First-principles data

Task: estimate the DFT (r2SCAN) result for Mg on Si's site in ZrSiO4 (I41/amd) (remark: this charge state isn't settled).
Answer: closest magnesium–oxygen distance, charge state +3 1.84 Å, magnitude of the Mg displacement from its lattice site for defect charge +3 1.97 Å, closest magnesium–oxygen distance, charge state +2 1.83 Å, magnitude of the Mg displacement from its lattice site for defect charge +2 1.78 Å, closest magnesium–oxygen distance, charge state +1 1.83 Å and magnitude of the Mg displacement from its lattice site for defect charge +1 1.56 Å